When zinc metagermanate [C2/c, #15] is calculated with r2SCAN, the upper limit of the phonon spectrum is 879 cm^-1, the maximum ω_LO(Γ) is 864 cm^-1, the average phonon frequency ⟨ω⟩ is 377 cm^-1, the Debye temperature from the mean phonon frequency is 723 K, the max. phononic bandgap width is 107 cm^-1 and the zero-point energy (ZPE) is 70.1 meV per atom.

We ran r2SCAN on the Nb-Fe-Ni-Sn compound Nb2FeNiSn2 [I-42d, #122] (remark: signs depend on the cell's orientation) and found that its e14 is 1.55 C/m2 and its e36 is 1.78 C/m2.

When TiRhAs [Pnma] is calculated with r2SCAN, the As rms displacement from equilibrium along a, ⟨u_a²⟩^(1/2), at 298 K is 0.067 Å, the root-mean-square displacement of arsenic atoms along b at 298 K is 0.065 Å and the r.m.s. amplitude of thermal vibration of As along the c-axis at T = 298 K is 0.066 Å.

When magnesium chromium vanadium sulfide (MgCr2V2S8) [Imm2, #44] (at T = 300 K) is calculated with r2SCAN, the grain-interior phonon thermal conductivity parallel to a at 100 nm grain size is 1.3 W/mK, the intragrain lattice thermal conductivity along b for a grain size of 100 nm is 1.1 W/mK and the lattice thermal conductivity κ_L of an individual 100 nm crystallite along the c axis is 0.97 W/mK.

We ran r2SCAN and r2SCAN+rVV10 on CdMoTeO6 [P-421m] and found that its n_o is 2.197 and its refractive index n_c (E ∥ c) is 1.973.

When Sr2OTe [P4/nmm, #129] (at T = 300 K) is calculated with r2SCAN+rVV10, the median heat-carrier MFP is 18 nm, the median group velocity of heat-carrying phonons is 1.9 km s⁻¹ and the median phonon lifetime (heat-carrying modes) is 8.8 ps.

When indium(II) telluride [R3m, #160] (at T = 300 K) is calculated with r2SCAN+rVV10, the phonon frequency below which 50% of the heat is carried is 31 cm^-1 and the phonon frequency below which 90% of the heat is carried is 57 cm^-1.

When cesium mercury fluoride (Cs2HgF4) [I4/mmm, #139] is calculated with r2SCAN, the heat of formation is -2.41 eV per atom.